First-principles data

Crystal & Symmetry & Case & experiment & Theory & Remark & Ionization potential [eV] \\
\hline
AsGa$_2$P (0 1 0) & P2$_1$/m, monoclinic & 5.9 Å thick film & - & DFT-r2SCAN & - & 5.1 \\
Al$_4$InP$_5$ (1 0 0) & I$\bar{4}$, tetragonal & 13.1 Å thick film & - & rMS-RPBEl & - & 5.1 \\
CdSe (cadmium(II) selenide) & Pmmn, orthorhombic & (1 0 0) surface plane, 8.6 Å thick film & CdSe (wurtzite, P63mc): ionisation energy 6.62 eV (photothreshold) & DFT-r2SCAN & - & 6.1 \\
MgPb$_4$S$_2$Se$_3$ (11$\bar{2}$0) & R3m, rhombohedral & 4.2 Å thick film & - & HISS+SOC & doubtful: the cells may differ in a second way, such as a distortion that only some of them made, so their differences needn't come from the stated change & 5.7 \\
Hg$_3$Se$_2$Te$_3$Zn$_2$ (0 1 0) & Cm, monoclinic & 8.7 Å thick film & - & HSEsol & - & 5.7 \\
CrPS$_3$Te & - & Zn$_{\mathrm{Cr}}$ center in a sheet, on 1 of 6 sublattice sites & - & DFT (LDA) & - & 5.6 \\
LiCl (lithium chloride) & P6$_3$/mmc, hexagonal & (11$\bar{2}$0) surface plane, 10.6 Å thick film & - & DFT-r2SCAN & - & 8.2 \\
Mg$_2$Te$_3$Zn (0 1 0) & Cc, monoclinic & 13.4 Å thick film & - & DFT-PBEsol & - & 5.7 \\